DFT results

## nitrogen incorporated in place of oxygen in a low-density amorphous InGaZnO4 network (mass density 5.53 g/cm³), where the host O had bonds of 1.83, 1.98, 2.16 and 2.49 Å to Ga, Zn, In and Zn, respectively
r2SCAN results
remark: a learned potential made the glass; not checked against measurements, and a related check on crystals missed; the RPA puts such levels lower in energy; one site in one model
(+1/−1) transition level below the conduction band: 0.92 eV